Computed values

[SevenNet-0 (machine-learned potential)] LuNi₂Ga₂C (I4/mmm, tetragonal): formation enthalpy = -0.19 eV per atom
[DFT-PBEsol] InCuH2O2 (C2): formation enthalpy = -0.70 eV per atom
[DFT-PBEsol] Ba2ZrRuO6 (Fm-3m): formation enthalpy = -2.65 eV per atom
[PBE+D3(BJ)] Zn7SSe6 (Imm2): formation enthalpy = -0.62 eV per atom